crystal; space group; case; functional; remark; electric quadrupole interaction constant eQV_zz/h of O-17 [MHz]; N↑ − N↓ in the atom's Voronoi cell [electrons]
alpha-quartz O₂Si; #154; hydrogen interstitial neighboring a zirconium substitutional on silicon (Hᵢ–Zr(Si)), charge 0, spin 1/2, about C1 symmetry, nucleus: O with 1 H at 0.98 Å, 1 Si at 1.67 Å and 1 Zr at 2.19 Å, 2.19 Å from the atom with the most spin; r²SCAN on HSE06 geometries; this charge is never the stable one; -6.89; 0.069